alpha-quartz silicon(IV) oxide, O-site N neighboring Si-site C, q = -1
functional: r2SCAN
Bader charge of O (one atom 1.8 Å from the defect's centre): -1.38 e
Bader charge of O (mean over 2 atoms 1.9 Å from the defect's centre): -1.38 e
Bader charge of Si (one atom 2.2 Å from the defect's centre): 3.18 e
Bader charge of Si (one atom 2.9 Å from the defect's centre): 3.22 e
Bader charge of O (one atom 3.0 Å from the defect's centre): -1.62 e
Bader charge of O (one atom 3.2 Å from the defect's centre): -1.62 e